Simulation summary

At the PET-OMat-S (machine-learned potential) level, the (100) surface of Cu₃SbSe₄ [I4̄2m, tetragonal] (14.1 Å thick film) (remark: doubtful: the cell's symmetry or starting geometry may have kept it from a lower structure) shows a surface formation energy of 0.68 J m⁻².
According to DFT (PBEsol), the (112̄0) surface of dicalcium nitride [R3̄m, rhombohedral] (7.1 Å thick film) has a surface formation energy of 0.84 J m⁻².